LaYAl2O6 [P3m1] by PBEsol -> density 5.338 g/cm³, mean distance to the nearest neighbour 2.101 Å, lattice constant a 3.475 Å, lattice constant c 11.23 Å, mean distance from the Al site to its 4 nearest neighbours 2.005 Å